Calculated properties

| Formula | Space group | Case | Functional | Theoretical widest gap near the Fermi level [eV] | Theoretical gap between filled and empty levels [eV] |
|---|---|---|---|---|---|
| indium orthoniobate (InNbO₄) | #13 | Al incorporated on the In sublattice, 25% Al | MVS | 4.057 | 4.057 |